Simulation summary

formula; system; method; remark; core-level Cl 2p3/2 binding-energy shift (relative to Cl bonded to 3 F in gaseous ClF3) [eV]
unfunctionalized (0001) face of hexagonal La2O3; "Cl atom (in ClF; bonded to F, and to La of the surface) of reacted ClF3 (split into ClF (on La) and 2 × F (on La)), surface coverage 0.83 nm⁻²"; PBEsol ΔSCF on r²SCAN+rVV10 geometries; "not checked against measurements; other products may be lower; a little less sure, as it converged slowly"; -7.43